DFT results

According to GGA-PBEsol, BaSb3Te4 (#221) (wavelength: 633, thickness: 10) has a plasma energy (minimum over polarisation directions) of 7.95 eV, a principal plasma energy ratio ħω_p,mid/ħω_p,max of 1, a width of the transparency window above the lowest plasmon of 0.00 eV, a reflectance (633 nm) of 82 %, a plasmonic figure of merit −ε′/ε″ at 633 nm of 2.21 and a color coordinate L* of 91.
According to r²SCAN, Al4Pt2Li (#166) has a plasma energy (minimum over polarisation directions) of 7.35 eV, a flat-surface absorptance averaged over the solar spectrum of 22 %, a plasmonic figure of merit −ε′/ε″ at 633 nm of 3.76, a reflectance (633 nm) of 87 % and a T_vis (daylight, 10 nm thick film) of 68 %.
According to GGA-PBEsol, Al2Pd2Ba (#129) (wavelength: 532, thickness: 10) has a plasma energy (minimum over polarisation directions) of 3.30 eV, a reflectance (532 nm) of 67 %, a plasmonic figure of merit −ε′/ε″ at 532 nm of 1.04, a color coordinate L* of 85, a colour coordinate a* of -6 and a b* component in CIE L*a*b* color space of 18.
At the r²SCAN level, TaHf2N4 (#139) shows a plasma energy (minimum over polarisation directions) of 3.66 eV, a flat-surface absorptance averaged over the solar spectrum of 58 %, a plasmonic figure of merit −ε′/ε″ at 633 nm of 0.00, a reflectance (633 nm) of 24 % and a T_vis (daylight, 10 nm thick film) of 52 %.